Formula & Case & Functional & Remark & Ti–Cl distance in the transition state, breaking bond [angstrom] & Imaginary frequency of the transition state (magnitude, rigid slab) [cm-1] & net adsorbate charge at the transition state from Bader analysis [e] & ZPE correction to Ea,fwd [eV] \\
\hline
the reaction Ti(N(CH3)2)2Cl2* → Ti(N(CH3)2)2Cl* + Cl* on Si-terminated C54-TiSi2(111) precovered with 5.1 I per nm² & 1.36 nm² cell & rev-vdW-DF2 & the barrier may be too high, as the path starts above the reactants' lowest state; the layer rearranges into a higher form than its reference, and a lower one may exist & 2.94 & 36 & -0.05 & -0.01 \\